Computed values

Q: What does LDA (VWN) give for Sc substituting for Zr in ZrRhGa in P-62m (16.7% Sc) (remark: doubtful: the cell's symmetry or starting geometry may have kept it from a lower structure)?
A: The density of states within about 0.4 eV of the Fermi level is 0.633 states/eV per atom.

Q: What does HSE06 give for Cs₂MgBr₄ in I4/mmm, no. 139?
A: The volume is 37.6 Å³ per atom.

Q: What does r²SCAN give for a neutral O interstitial defect (Oᵢ) in CuI₃ in P-1, no. 2 (supercell size: 32 atoms)?
A: The largest shift of a host atom is 0.761 Å.

Q: What does LDA give for In2Al3GaTe5Se in Cm?
A: The mean electron mass is 0.23 electron masses.

Task: estimate the PBEsol result for a neutral O vacancy (VO) in tetragonal palladium(II) oxide in P4₂/mmc, no. 131 (32-site supercell, μ_O at the O-rich limit).
Answer: defect formation energy 2.45 eV

Q: What does PET-OMat-S (machine-learned potential) give for the neutral C self-interstitial (Cᵢ) in ordered Ta₀.₅Nb₀.₅C in P-6m2, no. 187 (32-atom supercell, referenced to the pure elements)?
A: The defect formation energy is 2.80 eV.

Q: What does HISS give for P substituting for O in LuSb2O4Cl in P4/mmm (1 in 16) (remark: doubtful: the cells may differ in a second way, such as a distortion that only some of them made, so their differences needn't come from the stated change)?
A: The theoretical widest gap near the Fermi level is 1.934 eV and the theoretical gap between filled and empty levels is 1.934 eV.

Task: estimate the HSE06 result for Si-site vanadium in chalcopyrite zinc silicon arsenide (1-in-8 replacement).
Answer: theoretical gap between filled and empty levels 0.829 eV, net spin moment of the cell 1 μB and largest spin moment on one atom 1.325 μB

Q: What does WC give for Fe₃CoPt₄ in P4/mmm, no. 123 (remark: doubtful: it includes the strain energy of another functional's geometry)?
A: The energy of formation is -0.18 eV per atom.

Task: estimate the vdW-DF2 result for ordered Sr₀.₅Ca₀.₅ZnSn in P3m1, no. 156.
Answer: density of states within about 0.4 eV of the Fermi level 0.164 states/eV per atom

Q: What does PBEsol give for a (101) film of PtAl4Ge (about 14 Å thick (on the ordered crystal's own axes), with Ga for the outermost Al)?
A: The work function is 4.18 eV.

Q: What does r²SCAN give for Pd-site Pt (PtPd) (site 1 of 5) in MgPd₁₄Sb in P4/mmm, no. 123 (1-in-28 replacement)?
A: The density of states within about 0.4 eV of the Fermi level is 1.107 states/eV per atom.

Task: estimate the PBEsol result for the (001) surface of CrAsTe in P2₁3, no. 198 (t_film = 9.4 Å).
Answer: ionization potential 4.77 eV

Task: estimate the r²SCAN result for a neutral O vacancy (VO) (site 3 of 3) in Li₅NbO₅ in C2/c, no. 15 (supercell size: 44 atoms).
Answer: mean outward shift of the defect site's first shell of neighbours 0.130 Å and largest shift of a host atom 0.365 Å

Q: What does AM05 give for a neutral Ge vacancy (next to 3 Si and 1 Sn) in SnGe3Si in Cm (30-atom cell, from the pure elements) (remark: doubtful: it includes the strain energy of another functional's geometry)?
A: The defect formation energy is 1.34 eV.

Task: estimate the LDA result for BaSrMgZnN in Pmmm.
Answer: density of states within about 0.4 eV of the Fermi level 0.647 states/eV per atom

Q: What does PBEsol+DMFT give for the (11-20) surface of NaNiO₆I in P312, no. 149 (t_film = 7.4 Å)?
A: The largest lasting moment of a d shell in the paramagnet is 1.752 μB and the largest instantaneous moment of a d shell is 1.981 μB.

Task: estimate the r²SCAN result for the neutral Y self-interstitial (Yᵢ) in Y₂ZrPd₉ in P4/mmm, no. 123 (24-atom supercell, referenced to the pure elements) (remark: doubtful).
Answer: defect formation energy 7.47 eV

Q: What does SevenNet-0 (machine-learned potential) give for ordered Ni₅SiSe₀.₅S₁.₅ in Amm2, no. 38 (remark: doubtful: it includes the strain energy of another functional's geometry)?
A: The energy of mixing from Ni5SiSe2 and Ni5SiS2 in the I4/mmm structure is 3.514 meV/atom.

Task: estimate the TM result for the (110) surface of ScAuAg in I4mm, no. 107 (t_film = 7.4 Å).
Answer: work function 4.16 eV

Task: estimate the r²SCAN result for the (010) surface of PtAg₃ in C2/m, no. 12 (t_film = 4.2 Å).
Answer: density of states within about 0.2 eV of the Fermi level 0.443 states/eV per atom

Q: What does r²SCAN give for the (001) surface of ZrIr₂ in I4₁/amd, no. 141 (t_film = 6.2 Å)?
A: The mean distance to the nearest neighbour is 2.749 Å, the distance between the film's outermost nuclei is 3.927 Å and the shortest distance between two atoms is 2.730 Å.

Task: estimate the HSE06+D3(BJ) result for a two-dimensional (2D) nanosheet of PtPdTe₃S in P3m1, no. 156 (layer count 2) (remark: doubtful).
Answer: work function 4.49 eV

Q: What does LDA give for Ge substituting for Al (4-fold site) in theta-Al2O3 in C2/m (1 in 24) (remark: doubtful: it includes the strain energy of another functional's geometry)?
A: The substitution energy is 5.87 eV.

Task: estimate the r²SCAN result for a (100) surface slab of Ru₃CoAl₄ (thickness ≈ 8 Å, indexed as {110} in the underlying cubic cell, Ni substituted for the outermost Al) (remark: doubtful).
Answer: work function 4.78 eV

Task: estimate the HSE06 result for the (010) surface of PdNi3 in C2/m (7.7 Å film) (remark: doubtful: the cells may be in different spin or electronic states, so their differences needn't come from the stated change).
Answer: density of states within about 0.2 eV of the Fermi level 0.207 states/eV per atom, spin polarisation near the Fermi level -19.29 % and largest spin moment on one atom 1.163 μB

Q: What does HISS give for Sc-site Mo (MoSc) in Sc₂SbTe in R-3m, no. 166 (1-in-14 replacement) (remark: doubtful: this method may have relaxed the cell to another structure than the given one)?
A: The density of states within about 0.4 eV of the Fermi level is 0.319 states/eV per atom.

Q: What does PBEsol give for Fe-site Ru (RuFe) (site 1 of 2) in Fe₂Co₃ in P-6m2, no. 187 (6.25% Ru substitution) (remark: doubtful)?
A: The density of states within about 0.4 eV of the Fermi level is 1.246 states/eV per atom, the spin polarisation near the Fermi level is -13.18 %, the net spin moment of the cell is 23.52 μB and the largest spin moment on one atom is 1.610 μB.

Q: What does HSE06 give for GeTe (germanium monotelluride) in Fmmm, no. 69?
A: The theoretical band gap is 0.00 eV.
Measurements on GeTe (R3m) find an optical gap of 0.5 eV.

Task: estimate the HSE06 result for Ba₂ThCu₂S₅ in C2/m, no. 12.
Answer: theoretical smallest direct gap 1.981 eV

Task: estimate the r²SCAN result for Mg5CuO6 in C2/m.
Answer: largest spin moment on one atom 0.679 μB

Task: estimate the r²SCAN result for a neutral Hf-on-Ti antisite in Hf3Ti3Ge2Si in P31m (27-atom cell).
Answer: mean outward shift of the defect site's first shell of neighbours 0.027 Å and largest shift of a host atom 0.059 Å